Calculated properties

Compound	Symmetry	Case	Method	Remark	Result	measured
YPd2Sn	P63/mmc	(10-10) surface, 3.9 Å film	mBEEF	doubtful: it includes the strain energy of another functional's geometry	surface formation energy 1.5 J/m2	-
ordered Hf$_{0.6}$Zr$_{0.4}$Se$_{2}$	C2/m	-	MACE-MPA-0+D3(BJ) (machine-learned potential)	-	volume per atom 24 Å3/atom	-
C3 Ti5 V2	R$\bar{3}$m	oxygen at the carbon position (O$_{\mathrm{C}}$) (site 1 of 2), 1 in every 12 substituted	BEEF-vdW	doubtful: the cells may differ in a second way, such as a distortion that only some of them made, so their differences needn't come from the stated change	DOS within ~0.4 eV of E$_{F}$ 0.842 states/eV per atom	-
Hf2 S3 Se3 Ta1	P3m1	neutral selenium vacancy defect (Vac$_{\mathrm{Se}}$) (site 3 of 3), supercell of 36 atoms	r2SCAN+D3(BJ)	-	DOS within ~0.4 eV of E$_{F}$ 0.363 states/eV per atom	-
Ag3 Co3 Cu1	R3m	gold at the silver position (Au$_{\mathrm{Ag}}$) (site 2 of 3), with 16.7% gold	SOGGA11	-	DOS within ~0.4 eV of E$_{F}$ 0.851 states/eV per atom; DOS spin polarization near E$_{F}$ -60.84 %; total magnetization of the cell 9.791 μ_B; max. atomic spin moment m$_{s}$ 1.689 μ_B	-
CdI2	R-3m	sheet, 1 layer	r2SCAN+D3(BJ)-ATM	-	conduction-band effective mass 0.47 m0	-
Cs1 Nd1 S2	R$\bar{3}$m	(11$\bar{2}$0) face, t$_{film}$ = 4.2 Å	DFT-PBEsol	-	vacuum work function 3.7 eV	-
Au1 Pt3	Pmmm	(1 1 0) face, t$_{film}$ = 6.9 Å	DFT-HSE06	-	vacuum work function 5.7 eV	-
ordered PbS$_{0.625}$Se$_{0.375}$	P$\bar{1}$	-	DFT-HSE06	-	calculated widest gap in the density of states around E$_{F}$ 0.824 eV; calculated highest occupied to lowest unoccupied eigenvalue gap 0.824 eV	-
C2 F6 Mg1 O6 S2	R$\bar{3}$	-	SevenNet-l3i5+D3(BJ) (machine-learned potential)	-	elastic constant C$_{44}$ 5.76 GPa; ν$_{VRH}$ 0.207	-
Ga1 Ni2 Sb1 Zr2	I$\bar{4}$2d	-	DFT-HSE06	doubtful: it includes the strain energy of another functional's geometry	ΔH$_{f}$ -0.8 eV per atom	-
C1 Mo2	R$\bar{3}$m	(11$\bar{2}$0) face, t$_{film}$ = 10.4 Å	DFT (LDA)	-	calculated band-gap energy 0.0 eV	bulk C1 Mo2 (phase not stated): band gap = 0 eV (a metal, no gap)
Ir3 Zn1	I4/mmm	(1 0 0) face, t$_{film}$ = 7.6 Å	vdW-DF	-	DOS within ~0.2 eV of E$_{F}$ 0.957 states/eV per atom	-
Ga2Al2As3Sb	Cmm2	S substituting for As (site 1 of 2), 1 in 12	DFT-r2SCAN	-	length of lattice vector a 8.145 Å; lattice parameter b 8.302 Å; lattice constant c 5.769 Å; avg. dopant–NN distance (4 neighbors) 2.497 Å; relative change in mean atomic volume 0.148 %	-
Sn5Te7	P-3m1	P substituting for Te (site 1 of 4), 1 in 21	DFT (LDA)	-	DOS within ~0.4 eV of E$_{F}$ 0.470 states/eV per atom	-
Sn1 Te4 Y4	C2/m	(0 1 0) face, t$_{film}$ = 6.4 Å	r2SCAN+SOC	doubtful: it includes the strain energy of another functional's geometry	surface formation energy 0.9 J/m2	-
Ir1 Nb1	P2$_{1}$/m	(0 0 1) face, t$_{film}$ = 14.6 Å	DFT-PBEsol	-	mean distance to the closest neighbouring atom 2.668 Å; film thickness measured between the outermost atomic centers 12.52 Å; minimum interatomic distance 2.650 Å	-
Co2 Cu2 Pt1	Immm	-	optPBE-vdW	-	DOS within ~0.2 eV of E$_{F}$ 0.877 states/eV per atom; DOS spin polarization near E$_{F}$ -56.88 %; max. atomic spin moment m$_{s}$ 1.634 μ_B	-
Hg3 Mg2 Te7 Zn2	Cm	antimony at the tellurium position (Sb$_{\mathrm{Te}}$) (site 5 of 7), with 14.3% antimony	AK13	-	calculated widest gap in the density of states around E$_{F}$ 0.770 eV; calculated highest occupied to lowest unoccupied eigenvalue gap 0.000 eV	-
Pb4S2SeTe	R-3m	(10-10) surface, 5.0 Å film	AM05	doubtful: it includes the strain energy of another functional's geometry	surface formation energy 0.3 J/m2	-
Co8 Ru1	I4/mmm	-	TM	-	calculated band-gap energy 0.0 eV	-
Cr1 Mn1 Se4	-	neutral manganese vacancy defect (Vac$_{\mathrm{Mn}}$) in a sheet, supercell of 36 atoms	DFT-r2SCAN	-	thickness between the outermost atoms 2.975 Å; mean outward NN displacement Δr around the defect -0.049 Å; maximum host-atom displacement 0.104 Å	-
Ge1 Si2	I4$_{1}$/amd	(1 1 0) face, 12.4 Å layer with hydrogen surface passivation	DFT-r2SCAN	-	electron affinity (EA) 3.7 eV	-
MoWAu4	Amm2	-	DFT-PBEsol	-	DOS within ~0.4 eV of E$_{F}$ 0.784 states/eV per atom; excess enthalpy over a mechanical mixture of Cmcm MoAu$_{2}$ and Cmcm WAu$_{2}$ -1.893 meV per atom	-